Calculated properties

rev-vdW-DF2//r²SCAN+rVV10 gives the reaction Hf(NO3)4 → Hf(NO3)3* + NO3* at a full inhibitor layer of (dimethylamino)trimethylsilane (bound by SiMe3(NMe2) + H* → SiC3H9* + C2H7N; 2.5 per nm²), less one molecule per cell, on amorphous HfO2 with 6.7 OH/nm² (supercell area of 1.19 nm²) (remark: not checked against measurements; one patch of a glass that a learned potential made) a ΔE‡ relative to the separated reactants of -1.39 eV, an energy barrier with respect to the adsorbed state of 0.26 eV, a shift of the transition-state energy by the inhibitor, inhibited less uninhibited surface, each at its best site of 0.36 eV and a ΔE, separated reactants → adsorbed products of -1.65 eV.